Calculated properties

Crystal & Space group & System & Functional & Result \\
\hline
Nb-Pd compound Nb$_2$Pd & Fmmm, orthorhombic & (100) in-plane biaxial strain of +1%, no out-of-plane cell relaxation & HSE12s & calculated band gap 0.00 eV \\
Sc6TaSbO2 & Fm-3m & - & HSE12s & density of states within about 0.2 eV of the Fermi level 1.054 states/eV per atom; shear modulus (Hill average) 37.13 GPa; Young's modulus (Hill average) 100.1 GPa; elastic constant C11 145.1 GPa; elastic constant C12 92.24 GPa; elastic constant C44 46.63 GPa \\
BiSeBr & R3m, rhombohedral & - & r2SCAN+D3(BJ) & volume 32.0 Å³/atom \\
NaLi$_2$BiI$_6$ (sodium lithium bismuth iodide) & R3, rhombohedral & +3% (0001) biaxial strain & DFT (r2SCAN) & strain normal to the (0001) plane -2.312 % \\